First-principles data

Q: What does RPBE//r²SCAN+rVV10 give for the removal of one surface atom as SiBr(g) on 4H-SiC(0001)–H (one H per topmost Si) after Br substitution at 6.1 sites per nm² (0.98 nm² cell) (remark: not checked against measurements; an upper bound; on the hexagonally stacked one of this polytype's two terraces)?
A: The energy cost of removal at the easiest site found, with any ligands abstracted from the surface is 7.30 eV.

Q: What does HSE06//r²SCAN+rVV10 give for the removal of one surface atom as SiCl(g) on OH-covered Si(111), one OH per surface Si, after OH→Cl exchange of 5.2 groups per nm² (1.15 nm² cell) (remark: not checked against measurements; an upper bound)?
A: The energy cost of removal at the easiest site found, with any ligands abstracted from the surface is 6.06 eV.

Task: estimate the rev-vdW-DF2//r²SCAN+rVV10 result for the removal of one surface atom as PdCl2(g) on initially bare Pd(100), after adsorbing 19.8 Cl per nm² (1.21 nm² cell) (remark: not checked against measurements; a rebuilt layer, which a real surface needn't reach; an upper bound; its electronic state is in doubt; r2SCAN+rVV10's magnetism here may be an artefact).
Answer: energy cost of removal at the easiest site found, with any ligands abstracted from the surface 3.35 eV

Task: estimate the RPBE//r²SCAN+rVV10 result for the removal of one surface atom as GeF(g) on Ge(100)-(2×1) with one OH and one H on each dimer, all OH on the same side of the dimer row, after replacing 2.3 OH per nm² by F (1.28 nm² cell) (remark: not checked against measurements; an upper bound).
Answer: energy cost of removal at the easiest site found, with any ligands abstracted from the surface 3.52 eV

Q: What does RPBE//r²SCAN+rVV10 give for the removal of one surface atom as IrO3(g) on O-covered Ir(111) at a coverage of 7.9 O atoms/nm², starting from the clean surface (0.76 nm² cell) (remark: not checked against measurements; an upper bound)?
A: The energy cost of removal at the easiest site found, with any ligands abstracted from the surface is 3.47 eV.

Task: estimate the r²SCAN+rVV10 result for the removal of one surface atom as AlBr3(g) on hydroxylated α-Al2O3(1-102), with 4.1 terminal OH and 4.1 bridging OH per nm², after replacing 5.8 OH per nm² by Br (1.22 nm² cell) (remark: not checked against measurements; a rebuilt layer, which a real surface needn't reach; an upper bound; the starting surface has a lower form).
Answer: energy cost of removal at the easiest site found, with any ligands abstracted from the surface 4.36 eV